Simulation summary

At the r²SCAN+rVV10 level, GaAlS₃ (R3m) (spin polarisation off) shows a formation enthalpy of -0.93 eV per atom.

According to r²SCAN+U+rVV10, SnVF₄ (P2₁/c) has an atomic volume of 14.3 Å³ per atom.

According to HSE, Bi₂RuO₆ (C2/c) has a calculated E_g^dir of 1.86 eV.

At the r²SCAN level, Li₂Ca₃LaNi₂N₄ (P4̄) shows a density of 3.98 g/cm^3, an energy above the lowest-energy combination of other phases of 43 meV/atom, a cohesive energy E_c of 4.29 eV per atom and a density of states at the Fermi level of 0.47 per eV per atom.

According to r²SCAN+rVV10, HfSbSiSe₆ (P1̄) has an atomic volume of 28.3 Å³ per atom.

According to r²SCAN, the (100) facet of Mn₅Fe₅Si₆ (Amm2) has a surface energy γ of 1.86 J/m2.

According to r²SCAN+rVV10, MgMnFeS₃ (Pnma) has an atomic volume of 17.4 Å³ per atom.

According to r²SCAN, Au2InSn2Si3 (P-3m1) has an atomic volume of 22.9 Å³ per atom.